Task: estimate the r2SCAN meta-GGA result for VGa12Al6 (space group R-3).
Answer: Im ε<sub>inter</sub> at ħω = 0.5 eV 149, Im ε<sub>inter</sub> at ħω = 0.75 eV 90, Im ε<sub>inter</sub> at ħω = 1 eV 70, Im ε<sub>inter</sub> at ħω = 1.25 eV 66, Im ε<sub>inter</sub> at ħω = 1.5 eV 58 and Im ε<sub>inter</sub> at ħω = 2 eV 38

Q: What does r2SCAN meta-GGA give for Sr2Pd4InSb3 (space group P-4m2)?
A: The Im ε<sub>inter</sub> at ħω = 0.5 eV is 56, the Im ε<sub>inter</sub> at ħω = 0.75 eV is 34, the Im ε<sub>inter</sub> at ħω = 1 eV is 21, the Im ε<sub>inter</sub> at ħω = 1.25 eV is 17, the Im ε<sub>inter</sub> at ħω = 1.5 eV is 16 and the Im ε<sub>inter</sub> at ħω = 2 eV is 9.4.

Task: estimate the r2SCAN meta-GGA result for ZnAu<sub>2</sub>Mg (space group I-4m2).
Answer: Im ε<sub>inter</sub> at ħω = 0.5 eV 22, Im ε<sub>inter</sub> at ħω = 0.75 eV 17, Im ε<sub>inter</sub> at ħω = 1 eV 37, Im ε<sub>inter</sub> at ħω = 1.25 eV 64, Im ε<sub>inter</sub> at ħω = 1.5 eV 43 and Im ε<sub>inter</sub> at ħω = 2 eV 18

Task: estimate the r2SCAN meta-GGA result for Ga₄NiEr (space group #63).
Answer: Im ε<sub>inter</sub> at ħω = 0.5 eV 68, Im ε<sub>inter</sub> at ħω = 0.75 eV 55, Im ε<sub>inter</sub> at ħω = 1 eV 37, Im ε<sub>inter</sub> at ħω = 1.25 eV 34, Im ε<sub>inter</sub> at ħω = 1.5 eV 33 and Im ε<sub>inter</sub> at ħω = 2 eV 28

Task: estimate the r2SCAN meta-GGA result for Ag<sub>7</sub>Sc (space group Fm-3m).
Answer: Im ε<sub>inter</sub> at ħω = 3 eV 4.5 and Im ε<sub>inter</sub> at ħω = 5 eV 6.6

Q: What does r2SCAN meta-GGA give for NiCuAl (space group Cmcm)?
A: The Im ε<sub>inter</sub> at ħω = 3 eV is 8.9 and the Im ε<sub>inter</sub> at ħω = 5 eV is 10.

Task: estimate the r2SCAN meta-GGA result for Ni<sub>13</sub>La<sub>4</sub>C<sub>4</sub> (space group Cmmm).
Answer: Im ε<sub>inter</sub> at ħω = 0.5 eV 67, Im ε<sub>inter</sub> at ħω = 0.75 eV 39, Im ε<sub>inter</sub> at ħω = 1 eV 29, Im ε<sub>inter</sub> at ħω = 1.25 eV 24, Im ε<sub>inter</sub> at ħω = 1.5 eV 22 and Im ε<sub>inter</sub> at ħω = 2 eV 19

Task: estimate the r2SCAN meta-GGA result for Al<sub>3</sub>Au<sub>2</sub>Sc<sub>3</sub> (space group P-62m).
Answer: Im ε<sub>inter</sub> at ħω = 3 eV 10 and Im ε<sub>inter</sub> at ħω = 5 eV 8.1

Task: estimate the r2SCAN meta-GGA result for Pd<sub>4</sub>Ca<sub>2</sub>Ge<sub>3</sub> (space group Cmce).
Answer: Im ε<sub>inter</sub> at ħω = 3 eV 7.8 and Im ε<sub>inter</sub> at ħω = 5 eV 6.7

Q: What does r2SCAN meta-GGA give for In<sub>3</sub>AgTi<sub>4</sub> (space group I4/mmm)?
A: The Im ε<sub>inter</sub> at ħω = 3 eV is 13 and the Im ε<sub>inter</sub> at ħω = 5 eV is 15.

Task: estimate the r2SCAN+rVV10 result for P<sub>2</sub>Te (space group C2/m).
Answer: Im ε<sub>inter</sub> at ħω = 0.5 eV 20, Im ε<sub>inter</sub> at ħω = 0.75 eV 15, Im ε<sub>inter</sub> at ħω = 1 eV 12, Im ε<sub>inter</sub> at ħω = 1.25 eV 8.8, Im ε<sub>inter</sub> at ħω = 1.5 eV 8.5 and Im ε<sub>inter</sub> at ħω = 2 eV 7.4

Q: What does r2SCAN meta-GGA give for Ga<sub>2</sub>RhHf (space group Cmcm)?
A: The Im ε<sub>inter</sub> at ħω = 0.5 eV is 32, the Im ε<sub>inter</sub> at ħω = 0.75 eV is 24, the Im ε<sub>inter</sub> at ħω = 1 eV is 20, the Im ε<sub>inter</sub> at ħω = 1.25 eV is 22, the Im ε<sub>inter</sub> at ħω = 1.5 eV is 33 and the Im ε<sub>inter</sub> at ħω = 2 eV is 17.

Q: What does r2SCAN meta-GGA give for MgPtIn (space group P-62m)?
A: The Im ε<sub>inter</sub> at ħω = 0.5 eV is 47, the Im ε<sub>inter</sub> at ħω = 0.75 eV is 34, the Im ε<sub>inter</sub> at ħω = 1 eV is 42, the Im ε<sub>inter</sub> at ħω = 1.25 eV is 47, the Im ε<sub>inter</sub> at ħω = 1.5 eV is 34 and the Im ε<sub>inter</sub> at ħω = 2 eV is 16.

Q: What does r2SCAN meta-GGA give for In<sub>4</sub>Au<sub>4</sub>Ba<sub>3</sub> (space group I-43m)?
A: The Im ε<sub>inter</sub> at ħω = 0.5 eV is 55, the Im ε<sub>inter</sub> at ħω = 0.75 eV is 56, the Im ε<sub>inter</sub> at ħω = 1 eV is 29, the Im ε<sub>inter</sub> at ħω = 1.25 eV is 17, the Im ε<sub>inter</sub> at ħω = 1.5 eV is 14 and the Im ε<sub>inter</sub> at ħω = 2 eV is 15.

Task: estimate the r2SCAN meta-GGA result for ScMo2AlC2 (space group P63/mmc).
Answer: Im ε<sub>inter</sub> at ħω = 0.5 eV 43, Im ε<sub>inter</sub> at ħω = 0.75 eV 41, Im ε<sub>inter</sub> at ħω = 1 eV 36, Im ε<sub>inter</sub> at ħω = 1.25 eV 30, Im ε<sub>inter</sub> at ħω = 1.5 eV 21 and Im ε<sub>inter</sub> at ħω = 2 eV 14

Task: estimate the r2SCAN meta-GGA result for Al<sub>2</sub>CuNi<sub>5</sub> (space group I4/mmm).
Answer: Im ε<sub>inter</sub> at ħω = 3 eV 9.8 and Im ε<sub>inter</sub> at ħω = 5 eV 8.1

Task: estimate the r2SCAN+U result for TiCr<sub>2</sub>BiO<sub>8</sub> (space group Cmmm).
Answer: Im ε<sub>inter</sub> at ħω = 3 eV 3.1 and Im ε<sub>inter</sub> at ħω = 5 eV 5.6

Q: What does r2SCAN meta-GGA give for SnGa<sub>4</sub>In<sub>3</sub>Ba<sub>2</sub> (space group P-4m2)?
A: The Im ε<sub>inter</sub> at ħω = 3 eV is 15 and the Im ε<sub>inter</sub> at ħω = 5 eV is 4.7.

Q: What does r2SCAN meta-GGA give for PtRh<sub>2</sub>Sb (space group P4/mmm)?
A: The Im ε<sub>inter</sub> at ħω = 0.5 eV is 9.8, the Im ε<sub>inter</sub> at ħω = 0.75 eV is 18, the Im ε<sub>inter</sub> at ħω = 1 eV is 28, the Im ε<sub>inter</sub> at ħω = 1.25 eV is 25, the Im ε<sub>inter</sub> at ħω = 1.5 eV is 32 and the Im ε<sub>inter</sub> at ħω = 2 eV is 51.

Q: What does r2SCAN meta-GGA give for Pd6AgZn2 (space group Fmmm)?
A: The Im ε<sub>inter</sub> at ħω = 0.5 eV is 27, the Im ε<sub>inter</sub> at ħω = 0.75 eV is 25, the Im ε<sub>inter</sub> at ħω = 1 eV is 25, the Im ε<sub>inter</sub> at ħω = 1.25 eV is 24, the Im ε<sub>inter</sub> at ħω = 1.5 eV is 20 and the Im ε<sub>inter</sub> at ħω = 2 eV is 16.

Q: What does r2SCAN meta-GGA give for Rh<sub>2</sub>Sr<sub>2</sub>Sb (space group C2/c)?
A: The Im ε<sub>inter</sub> at ħω = 3 eV is 8.7 and the Im ε<sub>inter</sub> at ħω = 5 eV is 5.1.

Task: estimate the r2SCAN meta-GGA result for Sn<sub>2</sub>AgSr<sub>2</sub> (space group C2/m).
Answer: Im ε<sub>inter</sub> at ħω = 3 eV 12 and Im ε<sub>inter</sub> at ħω = 5 eV 5.1

Q: What does r2SCAN meta-GGA give for Rh₃HoC (space group #221)?
A: The Im ε<sub>inter</sub> at ħω = 0.5 eV is 19, the Im ε<sub>inter</sub> at ħω = 0.75 eV is 22, the Im ε<sub>inter</sub> at ħω = 1 eV is 24, the Im ε<sub>inter</sub> at ħω = 1.25 eV is 29, the Im ε<sub>inter</sub> at ħω = 1.5 eV is 24 and the Im ε<sub>inter</sub> at ħω = 2 eV is 21.

Task: estimate the r2SCAN meta-GGA result for Y2Ni4RhSi3 (space group P-4m2).
Answer: Im ε<sub>inter</sub> at ħω = 3 eV 9.1 and Im ε<sub>inter</sub> at ħω = 5 eV 7.5